Calculated properties

1. orthorhombic AuLaPd2 (001) surface in Pmma, orthorhombic, slab thickness = 6.8 Å: DFT-r2SCAN mean nearest-neighbour distance 2.763 Å, separation of the film's two opposite outermost atomic planes 5.028 Å, minimum interatomic distance 2.702 Å
2. triclinic Au2Bi2Ge (010) surface in P-1, triclinic, slab thickness = 6.0 Å: DFT-PBEsol mean nearest-neighbour distance 2.721 Å, separation of the film's two opposite outermost atomic planes 4.259 Å, minimum interatomic distance 2.559 Å
3. trigonal Ca2Cu4GeSi (10-10) surface in P-3m1, trigonal, slab thickness = 7.1 Å: DFT-r2SCAN mean nearest-neighbour distance 2.496 Å, separation of the film's two opposite outermost atomic planes 5.585 Å, minimum interatomic distance 2.310 Å
4. tetragonal Rh3Si (101) surface in I4/mcm, tetragonal, slab thickness = 4.3 Å: DFT-r2SCAN mean nearest-neighbour distance 2.370 Å, separation of the film's two opposite outermost atomic planes 2.442 Å, minimum interatomic distance 2.336 Å
5. ScAlGe in C2/m, (100) surface, 8.2 Å film: DFT-r2SCAN mean nearest-neighbour distance 2.644 Å, separation of the film's two opposite outermost atomic planes 6.643 Å, minimum interatomic distance 2.542 Å
6. tetragonal GaPd4Y5 (110) surface in P4/mmm, tetragonal, slab thickness = 4.9 Å: DFT-r2SCAN mean nearest-neighbour distance 2.805 Å, separation of the film's two opposite outermost atomic planes 2.587 Å, minimum interatomic distance 2.766 Å
7. monoclinic Au3Pd2Sn2 (100) surface in C2/m, monoclinic, slab thickness = 13.8 Å: DFT-r2SCAN mean nearest-neighbour distance 2.721 Å, separation of the film's two opposite outermost atomic planes 12.46 Å, minimum interatomic distance 2.649 Å
8. La2Mn2CGe2 in C2/m, (010) surface, 8.2 Å film: DFT-PBEsol mean nearest-neighbour distance 2.204 Å, separation of the film's two opposite outermost atomic planes 6.029 Å, minimum interatomic distance 1.806 Å
9. tetragonal MgN2Zr (101) surface in I41/amd, tetragonal, slab thickness = 12.0 Å: DFT-r2SCAN mean nearest-neighbour distance 2.131 Å, separation of the film's two opposite outermost atomic planes 10.76 Å, minimum interatomic distance 2.060 Å
10. trigonal AlGaSSe in P-3m1, trigonal, 2D sheet, 1L: HSE06+D3 mean nearest-neighbour distance 2.385 Å, distance between the outermost atomic planes 4.731 Å, lattice parameter a 3.652 Å
11. orthorhombic AlIn2P3 (110) surface in Cmc21, orthorhombic, slab thickness = 4.0 Å: DFT-HSE06 mean nearest-neighbour distance 2.390 Å, separation of the film's two opposite outermost atomic planes 3.299 Å, minimum interatomic distance 2.296 Å
12. hexagonal Cu2Ti (10-10) surface in P6/mmm, hexagonal, slab thickness = 14.5 Å: DFT-r2SCAN mean nearest-neighbour distance 2.462 Å, separation of the film's two opposite outermost atomic planes 13.36 Å, minimum interatomic distance 2.429 Å